DFT results

| compound | space group | case | method | DOS near EF (about ±0.4 eV) [states/eV per atom] |
|---|---|---|---|---|
| Ta2ZrHfS8 | P2/m | neutral Zr on the Ta site (Zr_Ta) (site 2 of 2), 24-atom supercell | AM05 | 0.301 |